Calculated properties

Within r²SCAN, against HSE06's band edges, a boron-on-silicon substitution (BSi) in orthorhombic CaSiN2 (calcium silicon nitride) (P2_12_12_1) is found to have a B acceptor level above the valence band maximum of 1.10 eV and a deepest defect energy level (above the VBM or below the CBM, whichever is closer) of 1.10 eV.